Calculated properties

Calculations on a neutral vacancy on the gold sublattice (site 4 of 4) in Sn₅Cu₂AgAu₄ (space group P3m1) (36-atom simulation cell) with DFT (PBEsol) yield an electronic density of states near the Fermi level (within about 0.4 eV) of 0.384 states/eV per atom.
Calculations on the (100) surface of BaMg2O3 (space group Immm) (5.3 Å film) with DFT (PBEsol) yield an electron affinity (EA) of 2.12 eV.
Calculations on the (100) surface of Y2Sc3GaN6 (space group C2/m) (6.9 Å film) with DFT (r2SCAN) yield a calculated electronic band gap of 1.12 eV.
With PBEsol+D3, we obtain for Zn2CdHg2Se2Te3 (space group P1) (remark: doubtful: it includes the strain energy of another functional's geometry) a heat of formation of -0.29 eV atom⁻¹.
Calculations on indium substituting for magnesium (7-fold site) in Zn₂PdMg₄ (space group R-3m) (on 1 of 16 sublattice sites) with DFT (r2SCAN) yield an electronic density of states near the Fermi level (within about 0.4 eV) of 0.316 states/eV per atom.
With r2SCAN-L, we obtain for a (11-20) slab of Al₄CoRhRu₂ (space group R3m) (film thickness 8.3 Å) a vacuum work function of 4.67 eV.
With PBEsol+SOC, we obtain for a (110) slab of RuPu (space group Pm-3m) (film thickness 4.7 Å) (remark: doubtful) a net spin moment of 2.02 μB/atom.
With DD-RSH-CAM, we obtain for bismuth substituting for cadmium (next to 4 S) in Zn₄Cd₂S₅Se (space group Pm) (on 1 of 4 sublattice sites) a calculated HOMO-LUMO gap of 0.906 eV, a cell spin magnetic moment of 1 μ_B and a maximum spin magnetic moment on a single atom of 0.285 μ_B.
With HISS, we obtain for a (110) slab of chalcopyrite AlLiTe₂ (film thickness 11.2 Å) (remark: doubtful: it includes the strain energy of another functional's geometry) an E_surf of 0.40 J m-2.
With PBEsol+D3, we obtain for a (001) slab of AgAu₂ (space group I4/mmm) (film thickness 12.3 Å) (remark: doubtful: the k-mesh, or the interpolation on it, may be too coarse) an electronic density of states near the Fermi level (within about 0.2 eV) of 0.300 states/eV per atom.
Calculations on the (010) surface of In3AsS3 (space group Cm) (6.1 Å film) with hybrid DFT (HSE06) yield an E_surf of 0.43 J m-2.
With DFT (PBEsol), we obtain for a (100) slab of Ru₅VTa₂ (space group Pbam) (film thickness 8.0 Å) an E_surf of 3.25 J m-2.
With optPBE-vdW, we obtain for a (010) slab of ordered Mg₀.₂Hg₀.₈Te (space group R3m) (film thickness 9.2 Å) an electron affinity (EA) of 4.36 eV.
Calculations on a (010) slab of HgCaSrP₂ (space group Cmc2₁) (film thickness 8.3 Å) with r2SCAN+D4 yield an E_surf of 0.91 J m-2.
Calculations on a neutral vacancy on the copper sublattice in Sn₂Ni₃CuSb (space group Cm) (35-site supercell, all Δμ = 0 relative to the elemental phases) with DFT-LDA (remark: doubtful: it includes the strain energy of another functional's geometry) yield a formation energy E_f of 0.63 eV.
Calculations on a neutral Zn-on-Al antisite in Zn3Al (space group P4/mmm) (32-atom cell, Al-rich) with BLYP (remark: doubtful: it includes the strain energy of another functional's geometry) yield a formation energy E_f of -0.21 eV.
With DFT (PBEsol), we obtain for iron substituting for nickel in NiYLa₂ (space group P4mm) (on 1 of 8 sublattice sites) an electronic density of states near the Fermi level (within about 0.4 eV) of 1.253 states/eV per atom.
With MACE-MPA-0 (machine-learned potential), we obtain for ordered Zn₀.₉₃₇₅Cd₀.₀₆₂₅S₀.₆₂₅Te₀.₃₇₅ (space group Cm) (short dopant–dopant distance) a pairwise interaction energy ΔE_int (positive = repulsive) of -0.022 eV.
Calculations on Al₂AuTi₃ (space group Cmmm) with EAM (force field) (remark: without LO-TO splitting) yield an ω_max(Γ) of 266 cm-1.
With rSCAN, we obtain for BaSiO₃ (space group P2₁2₁2₁) a calculated widest band gap in the vicinity of the Fermi level of 5.280 eV and a calculated HOMO-LUMO gap of 5.280 eV.
With hybrid DFT (HSE06), we obtain for sulfur substituting for oxygen (site 1 of 3) in ZnMg₂O₃ (space group Ama2) (on 1 of 12 sublattice sites) a calculated widest band gap in the vicinity of the Fermi level of 3.252 eV and a calculated HOMO-LUMO gap of 3.252 eV.
Calculations on a (100) slab of RbCl₂ (space group I4/mmm) (film thickness 9.0 Å) with TASK yield an IP of 6.18 eV.
Calculations on the neutral oxygen interstitial in AlPtMo₆ (space group P-4m2) (32-atom simulation cell) with DFT (r2SCAN) yield a max. displacement of host atoms of 0.258 Å.
With RPA@r2SCAN, we obtain for CaHF (space group F-43m) a CaF₂–CaH₂ mixing energy (Fm-3m endmembers as reference) of 11.29 meV per atom.
Calculations on a (0001) slab of Al₂Cu₂Ni (~10 Å thick, indexed on the ordered crystal's axes, outermost Al replaced by Mn) with DFT-LDA yield an electronic density of states near the Fermi level (within about 0.2 eV) of 1.066 states/eV per atom, a spin polarisation of the electronic states near the Fermi level of -30.17 % and a maximum spin magnetic moment on a single atom of 3.184 μ_B.
With vdW-DF2, we obtain for a (100) slab of SnZr₃N (space group Cmcm) (film thickness 6.9 Å) a vacuum work function of 3.79 eV.
With DFT (r2SCAN), we obtain for In₅Lu₃ (space group Cmmm) a heat of formation of -0.47 eV atom⁻¹.
With hybrid DFT (HSE06), we obtain for the (10-11) surface of W6Ni7 (space group R-3m) (4.0 Å film) a vacuum work function of 4.57 eV.
With PET-OMat-S (machine-learned potential), we obtain for carbon substituting for arsenic in ordered InP₀.₅As₀.₂₅Sb₀.₂₅ (space group I-4) (on 1 of 5 sublattice sites) a substitutional energy of 3.17 eV.
Calculations on BiSb₂Te₄ (space group R-3m) with DFT (r2SCAN) yield a calculated electronic band gap of 0.00 eV.
With DFT (PBEsol), we obtain for a neutral Ta vacancy in a sheet of TaPdNiTe3 (36-atom cell) an electronic density of states near the Fermi level (within about 0.4 eV) of 0.595 states/eV per atom.
With DFT (r2SCAN), we obtain for ordered CaPtIn₁.₅Ga₀.₅ (space group Cm) a lattice parameter a of 10.43 Å, a lattice parameter b of 4.399 Å and a c lattice constant of 7.589 Å.